| Crystal | Space group | Case | Method | DOS near EF (about ±0.4 eV) [states/eV per atom] |
|---|---|---|---|---|
| monoclinic SnTa2HfSe8 | #10 | Ta_i⁰, 36-atom supercell | HSE06+D3(BJ) | 0.203 |
| orthorhombic Ga3Zn4CuLa2 | #21 | - | HSE03 | 0.402 |